[DFT-PBEsol] La₂Sb in I4/mmm, +1.6% biaxial strain in the (001) plane: density of states within about 0.2 eV of the Fermi level = 1.373 states/eV per atom, energy relative to the unstrained cell = 4.754 meV/atom, mean in-plane stress, positive in tension = 1.542 GPa
[DFT (LDA)] SnWTe₄ in P3m1: density of states within about 0.2 eV of the Fermi level = 0.558 states/eV per atom
[DFT-PBE] In2Te3, sheet, +1.5% biaxial strain in its plane: density of states within about 0.2 eV of the Fermi level = 0.403 states/eV per atom, energy relative to the unstrained cell = 3.262 meV/atom, mean in-plane stress, positive in tension = 1.114 N/m
[DFT-PBEsol] ZnCuSi₂ in Pmn2₁, on the lattice of CoCuSi2: density of states within about 0.2 eV of the Fermi level = 0.333 states/eV per atom